InGaZnO4 (amorphous, low density, 5.53 g/cm³), O atom (bonded to 3 In; 3.28 Å from the defect) at an O vacancy (charge +2; the missing O was bonded to 3 In and 1 Ga; nearest metals In at 1.7 Å, Ga at 2.5 Å, In at 2.5 Å, In at 2.6 Å and Zn at 3.0 Å) by HSE06 on r2SCAN geometries (remark: such values missed their lab check; a learned potential made the glass; includes a lasting rearrangement of the glass; the sign means little, as η is near 1) => quadrupole coupling C_Q of ¹⁷O 5.21 MHz